formula  space group  system  method  remark  highest saddle-point energy relative to the substitutional solute [eV]
hafnium  P6_3/mmc  Rh_i diffusion  optB86b-vdW on r2SCAN geometries  the same calculation in r2SCAN missed its lab check  1.87